First-principles data

crystal  symmetry  system  method  remark  result
monoclinic PdAu  C2/m  -  HSE06  doubtful: the average over energy may be far from the value at the Fermi level itself, and can even change the other way  density of states within about 0.4 eV of the Fermi level 0.465 states/eV per atom
cubic LiMoOsAl  F$\bar{4}$3m  (110) slab, slab thickness = 6.4 Å  r2SCAN  -  mean distance to the nearest neighbour 2.555 Å; distance between the film's outermost nuclei 6.250 Å; shortest distance between two atoms 2.467 Å
Ti3Ga  -  (111) film, about 9 Å thick, with Au for the outermost Ga  WC  -  magnetic moment 0.12 μB/atom
hexagonal Pt$_{2}$B  P6$_{3}$/mmc  substitutional Pd impurity at the Pt site (Pd$_{\mathrm{Pt}}$), 1-in-16 replacement  r2SCAN+SOC  -  substitution energy -0.12 eV
Zn3SSeTe  Pm  As substituting for Te (site 1 of 2), 1 in 4  PBEsol+D3(BJ)  -  computed widest gap near the Fermi level 0.834 eV; computed gap between filled and empty levels 0.000 eV
hexagonal CaAu$_{2}$In  P6$_{3}$/mmc  (10$\bar{1}$0) slab, slab thickness = 12.2 Å  PBEsol  -  density of states within about 0.2 eV of the Fermi level 0.497 states/eV per atom
monoclinic ZrVO$_{4}$F  C2/m  -  r2SCAN  -  volume 13.5 Å³/atom
tetragonal La$_{2}$YSn  P4/mmm  neutral vacancy on the Y sublattice (V$_{\mathrm{Y}}$), relative to the pure elements, supercell of 32 atoms  HSE06  doubtful: it includes the strain energy of another functional's geometry  formation energy 1.07 eV
monoclinic Ru$_{3}$Al$_{2}$Si  P2/m  -  r2SCAN  -  lattice constant a 4.188 Å; lattice constant b 2.951 Å; lattice constant c 6.600 Å; density 8.271 g/cm³; mean distance to the nearest neighbour 2.526 Å; mean distance from Si to its 8 nearest neighbours 2.525 Å
CaAl2O4  P21/m  Rh substituting for Ca, 1 in 4  r2SCAN+rVV10  -  net spin moment of the cell 3 μB; largest spin moment on one atom 2.281 μB
Sc3PtZn3Si2  P-62m  -  HSE06  -  density of states within about 0.2 eV of the Fermi level 0.283 states/eV per atom
tetragonal Pd$_{7}$InGe$_{2}$  I4/mmm  (100) slab, slab thickness = 4.0 Å  HSE06  -  density of states within about 0.2 eV of the Fermi level 0.427 states/eV per atom